Computed values

r2SCAN+rVV10 gives the reaction O-MoCl4* + H2 → O-MoHCl3* + HCl (co-reactant's ligand exchange; following O-H* + MoCl5 → O-MoCl4* + HCl; the grafted Mo is bonded to one O of the surface) on α-cristobalite SiO2(101) surface with a single-silanol density of 4.9 nm⁻² (surface supercell of 1.63 nm²) a product-state bond length of the newly formed Mo–H bond of 1.66 Å.